Calculations on rhombohedral CdTiO$_3$ (space group #161) (constrained to the MgTiO$_3$ lattice) with G0W0+BSE yield an electron–hole binding energy of the lowest direct excitonic state of 0.375 eV and an index of refraction at 589 nm (excitons included) of 2.370.

With HSE06+BSE, we obtain for triclinic CuAlCOCl$_4$ (space group #2) (uniaxial strain ε = +1% along [100]) an electron–hole binding energy of the lowest direct excitonic state of 3.178 eV and a lowest bright exciton energy of 2.456 eV.

With HSE06+BSE, we obtain for antifluorite Li$_2$O (under biaxial strain of -3% in the (110) plane) an electron–hole binding energy of the lowest direct excitonic state of 0.990 eV, a lowest bright exciton energy of 6.428 eV and an index of refraction at 589 nm (excitons included) of 1.817. In the lab, unstrained Li2O (Fm-3m) shows a refractive index of 1.644 (at 589.3 nm, 293 K).

With HSE06+BSE, we obtain for orthorhombic GaVO$_4$ (space group #63) an electron–hole binding energy of the lowest direct excitonic state of 1.127 eV, a lowest bright exciton energy of 3.702 eV and an index of refraction at 589 nm (excitons included) of 2.148.

With HSE06+BSE, we obtain for KNbO3 (space group R-3) an electron–hole binding energy of the lowest direct excitonic state of 1.349 eV, a lowest bright exciton energy of 4.477 eV and an index of refraction at 589 nm (excitons included) of 2.074. In the lab, KNbO3 (Amm2) shows a refractive index of 2.2 (single crystal, at 633 nm).

Calculations on Ca2VAsO7 (space group Cm) (+1% uniaxial strain along [100], other dimensions held) with HSE06+BSE yield an electron–hole binding energy of the lowest direct excitonic state of 2.584 eV, a lowest bright exciton energy of 3.432 eV and an index of refraction at 589 nm (excitons included) of 1.870.

Calculations on monoclinic TlSbCl$_6$ (space group #12) with HSE06+BSE yield an electron–hole binding energy of the lowest direct excitonic state of 1.681 eV and a lowest bright exciton energy of 1.907 eV.

With HSE06+BSE, we obtain for tetragonal CaWO$_4$ an electron–hole binding energy of the lowest direct excitonic state of 1.420 eV, a lowest bright exciton energy of 4.596 eV and an index of refraction at 589 nm (excitons included) of 2.049. As measured, CaWO4 (I41/a) has a refractive index of 1.92 (at 430 nm).

With HSE06+BSE, we obtain for orthorhombic AlNbO$_4$ (space group #65) an electron–hole binding energy of the lowest direct excitonic state of 0.564 eV.

Calculations on monoclinic BaGeAs$_2$O$_8$ (space group #12) with G0W0+BSE yield an electron–hole binding energy of the lowest direct excitonic state of 0.757 eV, a lowest bright exciton energy of 5.801 eV and an index of refraction at 589 nm (excitons included) of 1.773.

With HSE06+BSE, we obtain for SrHfP2O8 (space group P-3m1) an electron–hole binding energy of the lowest direct excitonic state of 0.916 eV and an index of refraction at 589 nm (excitons included) of 1.805.

Calculations on rhombohedral RbLaIn$_2$Br$_6$ (space group #146) with G0W0+BSE (remark: doubtful) yield an electron–hole binding energy of the lowest direct excitonic state of 0.975 eV and an index of refraction at 589 nm (excitons included) of 1.927.

Calculations on GaSCl (space group R3m) with HSE06+BSE yield an electron–hole binding energy of the lowest direct excitonic state of 0.372 eV, a lowest bright exciton energy of 3.595 eV and an index of refraction at 589 nm (excitons included) of 2.259.

With HSE06+BSE, we obtain for SiS2 (space group P3221) an electron–hole binding energy of the lowest direct excitonic state of 0.342 eV and an index of refraction at 589 nm (excitons included) of 2.538.

With HSE06+BSE, we obtain for hexagonal Y$_2$CN$_2$O$_2$ (space group #194) (uniaxial strain ε = +0.75% along [0001]) an electron–hole binding energy of the lowest direct excitonic state of 0.734 eV and an index of refraction at 589 nm (excitons included) of 2.051.

Calculations on trigonal Sr$_2$CN$_2$F$_2$ (space group #164) (uniaxial strain ε = +0.5% along [1$\bar{1}$00]) with HSE06+BSE yield an electron–hole binding energy of the lowest direct excitonic state of 1.335 eV and an index of refraction at 589 nm (excitons included) of 1.676.

Calculations on Li4Cl3Br (space group Pm-3m) (+2.4% biaxial strain in the (001) plane) with HSE06+BSE yield an electron–hole binding energy of the lowest direct excitonic state of 0.681 eV, a lowest bright exciton energy of 6.411 eV and an index of refraction at 589 nm (excitons included) of 1.886.

With HSE06+BSE, we obtain for tetragonal CsSrH$_2$F (space group #123) (under biaxial strain of +3% in the (001) plane) an electron–hole binding energy of the lowest direct excitonic state of 0.786 eV, a lowest bright exciton energy of 3.057 eV and an index of refraction at 589 nm (excitons included) of 1.930.

With HSE06+BSE, we obtain for rhombohedral Cs$_2$PbSe$_2$O$_8$ (space group #166) an electron–hole binding energy of the lowest direct excitonic state of 1.737 eV, a lowest bright exciton energy of 3.892 eV and an index of refraction at 589 nm (excitons included) of 1.902.

With G0W0+BSE, we obtain for NaLaIn2Br6 (space group R3) (remark: doubtful) an electron–hole binding energy of the lowest direct excitonic state of 1.036 eV, a lowest bright exciton energy of 4.931 eV and an index of refraction at 589 nm (excitons included) of 1.926.

Calculations on monoclinic LuTaO$_4$ (space group #13) (uniaxial strain ε = +2.4% along [010]) with HSE06+BSE (remark: doubtful) yield an electron–hole binding energy of the lowest direct excitonic state of 1.047 eV, a lowest bright exciton energy of 5.230 eV and an index of refraction at 589 nm (excitons included) of 2.174.

Calculations on cubic Sr$_2$MgMoO$_6$ (space group #225) with HSE06+BSE yield an electron–hole binding energy of the lowest direct excitonic state of 1.170 eV.

Calculations on AlInNb2O8 (space group P2) with HSE06+BSE yield an electron–hole binding energy of the lowest direct excitonic state of 0.751 eV, a lowest bright exciton energy of 4.355 eV and an index of refraction at 589 nm (excitons included) of 2.297.

With G0W0+BSE, we obtain for NaNbF6 (space group Fm-3m) an electron–hole binding energy of the lowest direct excitonic state of 4.580 eV, a lowest bright exciton energy of 7.282 eV and an index of refraction at 589 nm (excitons included) of 1.369.